Simulation summary

## chromatite (calcium chromate(VI))
BSE on r²SCAN results
O K-edge XLD: 1.32 Mb
BSE depth of the lowest-energy O K-edge XAS peak below the CBM: 3.0 eV

## Bi3SbTe6 in R-3m, no. 166
strained cells' levels (r²SCAN, without spin-orbit coupling) results
deformation potential constant E1 for electrons: 4.1 eV

## Sc10In3Te3 in P-62m, no. 189
r²SCAN+rVV10 results
volume per atom: 22.9 Å3/atom

## trizinc divanadate (Zn3V2O8) in P-1, no. 2
r²SCAN+U results
formation energy: -2.06 eV/atom

## La2Pd2In in P4/mbm, no. 127
r2SCAN results
density: 8.09 g/cm3
E_compound − E_competing phases: -27 meV/atom
energy of cohesion: 4.59 eV/atom
density of states at the Fermi level: 0.62 per eV per atom

## Sc2RhIn in P4/mmm
r²SCAN with the coupling to phonons results
Sommerfeld coefficient γ (r2SCAN, SOC-corrected where applicable): 9.88 mJ/(mol K²)

## InCrF6 in R-3, no. 148
r²SCAN+U results
formation energy: -2.94 eV/atom

## SrCoRuO5 in C2/c
r2SCAN results
formation energy: -1.75 eV/atom

## Ba2Ag2ThSe5 in C2/m, no. 12
AMSET (on HSE06's bands) results
electron mobility in the photodiode: 22.4 cm2/V·s
hole drift mobility in the photodiode: 17.2 cm2/V·s

## La2Sc2O(111) in P4/mmm, no. 123
r2SCAN results
remark: perhaps lowered by a distortion
surface energy per unit area: 1.19 J/m^2

## D03 Fe3Ga in Fm-3m
r²SCAN, from the optical spectrum results
plasma frequency ωp of the free electrons: 6.48 eV

## PtAs in P-3m1, no. 164
the Boltzmann equation for a metal (on r²SCAN's electron-phonon coupling, with PBEsol's spin-orbit correction) results
electron MFP at 300 K (r²SCAN, incl. SOC correction if any): 10.7 nm
phonon contribution to the electrical resistivity at 300 K at the r2SCAN level, with any spin-orbit coupling (SOC) correction included: 11.00 μΩ·cm
electrical resistivity of a square nanowire 8 nm wide at 300 K (r2SCAN, with any SOC correction): 20.6 μΩ·cm
Drude momentum relaxation time of electrons at 300 K in r2SCAN, with any spin-orbit coupling correction included: 10.6 fs
r2SCAN electrical resistivity anisotropy ratio (max/min, including any SOC correction): 1.92
minimum over directions of the phonon-limited resistivity ρ at 300 K (r2SCAN, with SOC correction if any): 9.24 μΩ·cm

## AgZn2InS4 in I-42m, no. 121
r2SCAN results
modulus of rigidity (G): 23 GPa
Young's modulus E: 63 GPa

## Ni3Sn-type La3Al
r2SCAN results
modulus of rigidity (G): 21 GPa
Young's modulus E: 52 GPa

## LiSnI3(041) in Cmc21, no. 36
r2SCAN results
surface energy per unit area: 0.11 J/m^2

## BaSi4O9 in P-6c2, no. 188
r²SCAN0 results
volume per atom: 12.1 Å3/atom